BaHf₂SnO₆ (barium hafnium tin oxide) in R3m | r2SCAN+rVV10 | net magnetization 0.0 μ_B/atom
Cs₂Au₂P₂S₆ in C2/m | r2SCAN+rVV10 | ΔE_f -0.7 eV/atom
Ba₃Pb₅S₈ (barium lead sulfide) in Pmm2 | r2SCAN+rVV10, averaged at 300 K | mean hole effective mass m_h* 0.54 m_0
MgBiSb₂ (magnesium bismuth antimonide) in P4/mmm | r2SCAN+rVV10, for the best-conducting or the mean polarisation | lowest plasmon excitation energy (polarization-averaged or polarized along the best-conducting direction) 4.03 eV
Cs₂NbSbO₆ in P2₁/m, temperature: 300 | Boltzmann equation in PET-MAD, on a structure that the potential relaxed and DFT didn't | off-diagonal share of the lattice thermal conductivity at 300 K in an MLIP-based BTE calculation 20 % | four-phonon scattering fraction for heat-carrying phonons at 300 K (BTE, MLIP) 15 % | Λ at κ_cum/κ_L = 0.5 (MLP-based phonon BTE, 300 K) 3.6 nm
ThCdAsN in P4/nmm | DD-RSH-CAM with spin-orbit coupling | theoretical bandgap 1.2 eV
Tl₄Sn₃O₈ (thallium tin oxide) in P3̄m1 | HSE | theoretical smallest valence-to-conduction band separation at the same k-point 3.31 eV | theoretical E_gap with SO coupling 2.97 eV
BaPbTi₂O₆ (barium lead titanium oxide) in R3m, wavelength: 1550 | at 1550 nm, r2SCAN carried to HSE06's gap by Miller's rule | max. d_eff (phase-matched, λ = 1550 nm) 6.39 pm/V | squared phase-matched non-linear coefficient over refractive index cubed at 1550 nm 3.14 pm²/V² | d_powder(1550 nm) 10.41 pm/V | NLO coefficient d at 1550 nm for parallel fundamental and second-harmonic polarizations in the optimum orientation 18.49 pm/V
Ca₅Ti₂As₆ (calcium titanium arsenide) in Pbam | r²SCAN | volume per atom 25 Å³ per atom
gamma′-GaSe | the Wannier-Mott model (on r2SCAN's masses and permittivity) | exciton Bohr radius (Wannier-Mott model) 38.3 Å | exciton binding energy in the hydrogenic Wannier model 0.028 eV
FeAsTe in P21/c | r²SCAN | theoretical density 7.98 g/cm3 | E_compound − E_competing phases -4 meV per atom | cohesion energy 3.38 eV/atom; vs measured: density = 7.98 g/cm³ (arsenopyrite type, 298 K, X-ray density)
Li₃IBr₂ in Cmc2₁ | r2SCAN, for one domain at 0 K | absolute c-axis piezoelectric strain coefficient d_33 15.8 pC/N
ScZrP (scandium zirconium phosphide) in Pnma | r²SCAN | volume per atom 18 Å³ per atom
intermetallic ReGa₃ in P4₂/mnm | r²SCAN | ΔE_f -0.1 eV/atom
PbF3 in R-3 | GGA-PBEsol | wavenumber of the most intense Raman band in the region above 50 cm⁻¹ 475 1/cm | Raman scattering efficiency of the strongest peak above 50 cm⁻¹ 12246.3 10⁻⁹ per cm and steradian | total Raman scattering efficiency above 50 cm⁻¹ (excluding LO modes) 15096.4 10⁻⁹ per cm and steradian | contribution of the strongest Raman mode to the total peak area above 50 cm⁻¹ (without longitudinal optical modes) 81 % | frequency of the highest optical mode at q = 0 neglecting LO–TO splitting 475 1/cm
Li2SrSi in Pmmn | r²SCAN | frequency of the highest optical mode at q = 0 neglecting LO–TO splitting 410 1/cm | wavenumber of the softest optical phonon 94 1/cm | ν(Sr) for oscillation in unison with its own images 100 1/cm